Calculated properties

With HSE06, we obtain for N on O's site next to a vacancy of Al in α-Al2O3 (R-3c) (charge -1, spin 1/2, about C1 symmetry, nucleus: N with 1 O at 1.42 Å and 2 Al at 2.00 to 2.01 Å, part of the defect and with the most spin) a p-orbital spin population in the atom's PAW sphere of 0.566 electrons.
Calculations on the reaction TiBr* + H* → Ti* + HBr* on Al-terminated Al3Ti(110) with harmonic transition-state theory on rev-vdW-DF2 (remark: this method missed its lab check on barriers; the saddle is mainly another motion than the bond's breaking) yield a common logarithm of the rate constant of the back reaction in s⁻¹ per site, at 300 °C and unit coverages of 11.3.
Calculations on the gas-phase ligand exchange Ru(CH3)Cp(CO)2 + Si2H6 → RuHCp(CO)2 + CH3SiH2SiH3 with transition-state theory with Eckart tunneling on PBE0-D3(BJ)//ωB97X-D3(BJ) (remark: not checked against measurements; part of the path wasn't followed, so the barrier may be higher) yield a log10(k_∞/cm³ molecule⁻¹ s⁻¹) at 100 °C of -38.6, a log10(k_∞/cm³ molecule⁻¹ s⁻¹) at 200 °C of -33.6, a log10(k_∞/cm³ molecule⁻¹ s⁻¹) at 300 °C of -30.4 and a log10(k_∞/cm³ molecule⁻¹ s⁻¹) at 400 °C of -28.0.
With PBEsol ΔSCF on r2SCAN+rVV10 geometries, we obtain for a Si atom (in C3H9Si; bonded to 3 C, and to O of the surface) of the adsorbed product of the step O-H* + SiMe3Cl → O-SiMe3* + HCl on amorphous SiO2 bearing 4.1 OH groups per square nanometer (at a coverage of 0.69/nm²) (remark: not checked against measurements; one small patch, and a learned potential made the glass; the surface is metastable, as it has a lower form; the product may have lower forms) a Si 2p3/2 binding energy shift relative to Si bonded to 3 C and one Cl in gas-phase SiMe3Cl of -0.37 eV.
Calculations on one impact of a neutral 14 eV Ar atom on graphite (0001) (incident angle 45° (0° = normal), undeflected path 1.26 Å from one C and 0.43 Å from a second, both in the top layer, sample at 0 K, depths referenced to the topmost host atom, negative outward) with r2SCAN molecular dynamics (remark: one trajectory, not a mean) yield a projectile depth at 46.8 fs of -1.64 Å, a projectile depth at 59.1 fs of -1.83 Å, a projectile depth at 71.3 fs of -2.11 Å, a projectile depth at 83.3 fs of -2.44 Å, a projectile depth at 95.3 fs of -2.77 Å and a projectile depth at 107.3 fs of -3.11 Å.
With unimolecular rate theory on r2SCAN-D4//PBE0-D3(BJ), we obtain for gaseous SiH3OCH(CH3)2 (10 Pa in 100 Pa of N2) (remark: the same calculation in ωB97M-V missed its lab check on main-group rates) a log₁₀ of the overall single-step unimolecular decomposition rate (s⁻¹) at 100 °C of -18.4, a log₁₀ of the overall single-step unimolecular decomposition rate (s⁻¹) at 200 °C of -11.7, a log₁₀ of the overall single-step unimolecular decomposition rate (s⁻¹) at 300 °C of -7.2, a log₁₀ of the overall single-step unimolecular decomposition rate (s⁻¹) at 400 °C of -4.1 and a temperature for a total one-step unimolecular decomposition rate of 0.01 s⁻¹ of 485 °C.
With RPBE, we obtain for Bi_3 on bare β-Mo2N-type tetragonal W2N(001) (no chemical reaction with the support) (remark: the same calculation in r2SCAN+rVV10 missed its lab check; the surface is metastable, as it has a lower form) an energy of the heaped or upright form less the flat-lying form of 2.94 eV.
Calculations on a Mo atom (in Cl4Mo; bonded to 4 Cl, and to 3 Mo of the surface) of the adsorbed product of the step MoCl5 → MoCl4* + Cl* on bare Mo(110) (coverage 0.89 per nm²) with RPBE ΔSCF on r2SCAN+rVV10 geometries (remark: not checked against measurements; the product may have lower forms; less sure for a transition metal in a compound) yield a Mo 3d5/2 chemical shift ΔE_B referenced to Mo with 6 C neighbours in hexacarbonylmolybdenum vapour after adding the work function of the surface without the adsorbate of -2.46 eV.